Simulation summary

amorphous SiO2 with 4.1 OH per nm², MoO2Cl2 adsorbed on a full inhibitor layer of pivalic acid (bound by tBuCOOH + OH* → C5H9O2* + H2O; 2.8 per nm²), less one molecule per cell,, 1.45 nm² cell; r2SCAN+rVV10 (remark: not checked against measurements; one patch of a glass that a learned potential made; the slab has a lower form); molecular adsorption energy, E(surface + molecule) − E(surface) − E(molecule): -0.66 eV
MoSi2 [I4/mmm], free-standing 0.78 nm thick (001) film, 6 atomic layers, both faces Si-terminated and cut 1.29 Å above the next Mo layer, 300 K, current along [010]; PBEsol on rescaled r2SCAN geometries (remark: not checked against measurements; very sensitive to the Fermi level); ballistic conductance per unit width for a Fermi level shift of -0.2 eV: 8.07 G₀/nm; ballistic conductance per unit width for a Fermi level shift of -0.1 eV: 5.61 G₀/nm; ballistic conductance per unit width for a Fermi level shift of +0.1 eV: 6.36 G₀/nm; ballistic conductance per unit width for a Fermi level shift of +0.2 eV: 7.36 G₀/nm
InN [P63mc], Mg on In's site at the I2 stacking fault on (0001), charge -1; PBEsol on r2SCAN geometries (remark: not checked against measurements); dopant segregation energy at the site closest to the fault plane, taken from the side of the polar fault with the lower dopant energy, negative values meaning segregation is favored: 0.109 eV; minimum segregation energy over sites near the planar fault, for the side of the polar fault on which the defect has the lower energy, negative if bound to the fault: 0.025 eV
amorphous phase of Zr2Al2O7, reaction Zr-O + H2O → Zr-OH + H-O of one molecule with one Zr-O bond, at one 2.18 Å bond picked for a low transition state, with the attacked Zr bonded to 6 O, and the leaving O to 3 Zr at angles of 104° and 133° to the bond; PBE0-D3(BJ) on r2SCAN+rVV10 geometries (remark: a learned potential made the glass; the attacked bond doesn't fully break; a higher saddle may lie on the way); calculated zone-center band gap of the transition-state supercell: 5.90 eV
diamond cubic Si [Fd-3m], Re on Si's site, net spin 1 μB at charge 0 and 0 μB at charge -1; HSE (remark: such barriers missed their lab check, and real ones can be far lower); classical electron trapping barrier from configuration-coordinate potential energy curves, defect charge 0 before capture: 1.60 eV; electron capture barrier from Marcus theory (initial charge state 0): 1.68 eV; Marcus activation energy for hole capture by the defect in charge state -1: 0.78 eV
O-transfer step from adsorbed CH3CO to the Ru(10-11) surface, CH3CO* → CH3C* + O*; harmonic transition-state theory on r2SCAN+rVV10//rev-vdW-DF2 (remark: the same calculation in rev-vdW-DF2 missed its lab check on barriers); log10 of the forward rate coefficient in s⁻¹ at 200 °C: 7.3; log10 of the forward rate coefficient in s⁻¹ at 300 °C: 8.3; log10 of the forward rate coefficient in s⁻¹ at 400 °C: 9.0; lg(k_rev/s⁻¹) at 300 °C, site-normalised, unit coverages: -3.6
Sc in place of Ga paired with Sc in place of Ga at the 180° domain wall on (10-10) in wurtzite GaN, the zigzag inversion boundary IDB*, charge 0, defect at (0.333, 0.667, 0) and (-0.333, 0.333, -0.5) of the non-polar parent's cell, one defect per 99 Å² of wall, wall moving held flat; LDA on r2SCAN+rVV10 geometries (remark: not checked against measurements); overall migration barrier of the domain wall past the defect in the easier direction: 3.716 eV; overall energy barrier for the domain wall to pass the defect, harder direction: 3.743 eV; Eb of the pristine domain wall (same wall area): 3.459 eV
Ni [Fm-3m], interstitial H at the 1/2⟨110⟩ edge dislocation, Burgers vector 1/2⟨110⟩, line along ⟨112⟩, glide plane (111), one defect per 8.7 Å of line; RPBE; shortest interatomic distance to H at the core: 1.76 Å; Löwdin atomic charge of H at the dislocation core: -0.27 e; Hirshfeld moment on the H atom at the dislocation core: 0.01 Bohr magnetons; distance of the lowest-energy site from the dislocation core centre: 4.6 Å; ΔV/V (Voronoi) of its most favorable site in the clean core: 5.3 %
SiBr2N(CH3)2* → N(CH3)2* + SiBr2* on Si-terminated TaSi2(10-12); optB88-vdW//rev-vdW-DF2 (remark: not checked against measurements); reaction energy for separately adsorbed reactants and products: 0.21 eV
gaseous HfMe, name: methylhafnium; PBE0-D3(BJ)//ωB97X-D3(BJ) (remark: not checked against measurements; more diffuse functions might bind the anion more; the ion is at best metastable); adiabatic electron affinity Eea: 0.21 eV; anion vertical detachment energy: 0.26 eV
TiRuSi [Pnma], r2SCAN structure, axes b < a < c; r²SCAN; ballistic conductance per unit area across the (111) plane: 0.127 ×10¹⁵ S/m²
Si0.5Ge0.5(100)-(2×1) with its dimer atoms each bearing one F, etch step F2(g) → F (on a further Si and a further Ge) + F (on its neighbour Ge), with the surface's Si-Ge parted (the first reaction of F2 near the Ge-Ge back bond of (*Ge)2(*SiF)GeF), 1.22 nm² cell; transition-state theory on RPBE//r2SCAN+rVV10 (remark: r2SCAN+rVV10 missed its lab check on barriers; another bond may react more easily; one random arrangement of the alloy); log10 of the rate of passing over the activation barrier in s⁻¹ per available site, gas reactant at 1 Torr, 25 °C: -2.1; log10 of the rate of passing over the activation barrier in s⁻¹ per available site, gas reactant at 1 Torr, 250 °C: 0.1; log10 of the rate of passing over the activation barrier in s⁻¹ per available site, gas reactant at 1 Torr, 600 °C: 1.5
sapphire (Al2O3), Ru_Al defect, net spin 1 μB at charge -2 and 2 μB at charge -3, in a metastable form at charge -2; HISS (remark: one charge is never the lowest (negative U); such values missed their lab check); vertical electron photoionization energy of the defect in charge state -3: 3.28 eV; vertical luminescence energy for valence-band hole capture, initial defect charge -3: 6.16 eV
gas-phase reaction RhCp(CO)2 + NH3 → Rh(NH2)(CO)2 + CpH; transition-state theory on ωB97M-V//PBE0-D3(BJ) (remark: not checked against measurements; the saddle lies below the separated products; the barrier from the reactants' complex may be much higher); log10 of the effective first-order rate constant in s⁻¹ for 100 Pa of coreactant at 200 °C: -12.7; log10 of the effective first-order rate constant in s⁻¹ for 100 Pa of coreactant at 300 °C: -10.1; log10 of the effective first-order rate constant in s⁻¹ for 100 Pa of coreactant at 400 °C: -8.2
dipolar dissociation (DD) channel e⁻ + TaCl2 → Cl⁻ + [TaCl]⁺ + e⁻ (gas phase); CCSD(T)//ωB97X-D3(BJ) (remark: not checked against measurements; a ground state's spin is unsure); thermodynamic threshold (T = 0 K): 9.03 eV
H interstitial near the amorphous HfO2/amorphous In2O3 interface, 6.8 Å into the amorphous In2O3 from interface 2, bonded to 1 O at charge +1, bonded to 2 In at charge -1, Fermi level at the VBM of amorphous In2O3, against H2 molecules; HISS (remark: one site in one model; not checked against measurements); formation energy of the +1 charge state: -4.06 eV
vacancy-compensated Al-doped Pca2₁ Hf0.5Zr0.5O2, Al on 6.25% of cation sites and vacancies on 1.56% of O sites, clamped to the polar phase's (001) plane at +3% biaxial strain, in its own lowest orientation, one quasi-random Hf15Zr15Al2O63 cell; r2SCAN+rVV10 (remark: not checked against measurements); E − E(monoclinic film): 67.3 meV per formula unit
amorphous oxide with a metal composition of In:Ga:Zn = 3:1:2, Ga atom (neighbours O at 1.80, 1.87 and 1.88 Å; H at 1.67 Å; nearest metal Zn at 3.04 Å; 1.67 Å from the defect) at an O vacancy holding one H (charge 0; as H on metal; the missing O was bonded to 3 In and 1 Ga; nearest metals In at 2.0 Å, Ga at 2.1 Å, In at 2.2 Å, In at 2.3 Å and Zn at 3.2 Å); HSE06 on r2SCAN geometries (remark: not checked against measurements; a learned potential made the glass; it may ionize in a larger cell; this method's Ga and In couplings were 30 to 70% too small in two measured radicals; the isotropic part lacks core polarization; this form is never the stable one in HSE06); isotropic hyperfine parameter for ⁶⁹Ga: 201 MHz; ⁶⁹Ga principal hyperfine coupling (smallest in magnitude): 184 MHz; intermediate-magnitude ⁶⁹Ga A-tensor principal component: 185 MHz; principal value of A(⁶⁹Ga) with the largest magnitude: 234 MHz
gas-phase reaction Ru(EtCp)Me(CO)2 + NH3 → RuMe(NH2)(CO)2 + EtCpH; transition-state theory on r2SCAN-D4//PBE0-D3(BJ) (remark: not checked against measurements; the saddle lies below the separated products; the barrier from the reactants' complex may be much higher); log10 of the effective first-order rate constant in s⁻¹ for 100 Pa of coreactant at 200 °C: -12.7; log10 of the effective first-order rate constant in s⁻¹ for 100 Pa of coreactant at 300 °C: -10.2; log10 of the effective first-order rate constant in s⁻¹ for 100 Pa of coreactant at 400 °C: -8.4
Sr2Au6Zn3 [R-3c], r2SCAN structure; r2SCAN + spin-orbit coupling; ballistic conductance per unit area across the (0001) plane: 0.382 ×10¹⁵ S/m²; ballistic conductance per unit area across the (10-10) plane: 0.385 ×10¹⁵ S/m²; ballistic conductance per unit area across the (11-20) plane: 0.379 ×10¹⁵ S/m²; ballistic conductance per unit area across the (10-11) plane: 0.386 ×10¹⁵ S/m²
cubic GaSb, C_i defect, in the growth that favours it most, with chemical potentials relative to the elements of 0 eV for C; r2SCAN+rVV10 with HSE06 band edges (remark: an unsure finite-size correction; a lower state may be missing; not converged with the cell's size; not checked against measurements); formation energy at the VBM for charge state +1: 4.37 eV; formation energy at the VBM for charge state 0: 4.52 eV; formation energy at the VBM for charge state -1: 5.17 eV; formation energy at the VBM for charge state -2: 6.41 eV; defect formation energy with EF halfway between the VBM and CBM: 4.52 eV
electron-induced heterolytic dissociation YCl3(C2H4) → YCl3⁻ + C2H4⁺ in the gas phase; ωB97M-V//ωB97X-D3(BJ) (remark: not checked against measurements); thermodynamic threshold (T = 0 K): 9.59 eV
single Cu adatom on the Mo(110) surface whose outermost layer is one-quarter Ta; r2SCAN+rVV10 (remark: not checked against measurements; the added element's arrangement is assumed); Ea for hopping along the fast-diffusion direction: 0.385 eV
BN [F-43m], Co on B's site, charge -1, 3 unpaired electrons; GGA-PBEsol; interatomic separation r(Co-N) for the 4 N atoms closest to Co: 1.80 Å; stretching force constant between cobalt and each of its 4 nearest nitrogen atoms: 19.7 eV/Å²
SiH3Cl adsorbed on Si/Ti-terminated C54-TiSi2(131) (axes a < b < c); rev-vdW-DF2 (remark: this method missed its lab check; some starts fell apart, so it may be short-lived); adsorption energy ΔE_ads (exothermic negative): -1.58 eV; formation energy referenced to gas-phase SiH4, HCl and H2: -2.34 eV
180° domain wall on the (010) plane of Pca2_1 ZrO2, with the tetragonal pattern reversed and the polar layers in register, which is locally Pbca, at -2% biaxial strain across the polar axis; r2SCAN+rVV10 (remark: not checked against measurements); calculated Eg (of a single domain, on the supercell's k-mesh): 4.4 eV; calculated Eg (with the walls, on the supercell's k-mesh): 4.3 eV; valence-band edge shift with respect to the single domain: 0.00 eV; ΔE_CBM (vs. single domain): -0.04 eV
aqueous [MoO2F2(OH)2]³⁻, distorted octahedral, doublet; B3LYP-D4/C-PCM with no outer waters; largest harmonic wavenumber: 3801 cm⁻¹
the reaction CH3NCH2O* → CH3NCH2* + O* on Cu(111); harmonic transition-state theory on optB88-vdW//rev-vdW-DF2 (remark: the same calculation in rev-vdW-DF2 missed its lab check on barriers); log10 of the forward rate coefficient in s⁻¹ at 200 °C: 7.5; log10 of the forward rate coefficient in s⁻¹ at 300 °C: 8.6; log10 of the forward rate coefficient in s⁻¹ at 400 °C: 9.3; lg(k_rev/s⁻¹) at 300 °C, site-normalised, unit coverages: 8.5
SiC [P63mc], interstitial Li at the single Shockley stacking fault (3,1) on (0001), 4H polytype, Zhdanov numbers counted towards the Si face, charge +1; r²SCAN (remark: not checked against measurements); ΔE_seg (most stable site in or adjacent to the polar fault vs. the side where the guest is lower in energy, < 0 if bound): 0.011 eV
amorphous SiBCN with 8% H (modelled as Si28B24N54C8H10), reaction B-N + H2O → B-OH + H-N of one molecule with one B-N bond, at one 1.44 Å bond picked for a low product, with the attacked B bonded to 2 N and 1 C, and the leaving N to 1 H and 2 B at angles of 104° and 114° to the bond; PBE0-D3(BJ) on r2SCAN+rVV10 geometries (remark: the same calculation in r2SCAN+rVV10 missed its lab check on reaction energies; the glass is a bond-switching model; this glass's gap and easiest reactions may be those of defects); ΔEr with respect to the isolated gas molecule and the empty glass host (exothermic if < 0): -2.34 eV
Zr(NEtMe)4 adsorbed on hydroxylated hexagonal La2O3(0001), with 10.0 OH per nm², coverage 0.83 per nm², intact; r2SCAN+rVV10 (remark: not checked against measurements; one of several forms of this termination; the surface is metastable, as it has a lower form; a bond of the surface opens); adsorbate binding energy Eb (more negative = stronger binding): -1.96 eV
amorphous InGaZnO4 of low density (4.75 g/cm³), O atom (bonded to 1 In, 1 Ga and 1 Zn; 1.59 Å from the defect) at interstitial H (charge -1; as a hydroxyl; nearest metals Ga at 2.4 Å, Zn at 2.7 Å, In at 2.7 Å, In at 2.9 Å and Ga at 2.9 Å); r²SCAN (remark: such values missed their lab check; a learned potential made the glass; it may ionize in a larger cell; metals trap two of the electrons, and in HSE06 such forms are almost never as stable as charge +1); C_Q(¹⁷O): 3.73 MHz; EFG asymmetry parameter η: 0.80